Calculated properties

Compound	System	Method	Remark	Magnitude of the vacuum-level offset between the two faces [eV]
a free-standing (211) film of 5 cation layers cut from antipolar orthorhombic (Pbca) HfO2	indexed on a 10.0 × 5.2 × 5.0 Å cell, with 3 HF taken up on each face per 89 Å² cell	r2SCAN on r2SCAN+rVV10 geometries	not checked against measurements; sensitive to the arrangement of H	0.00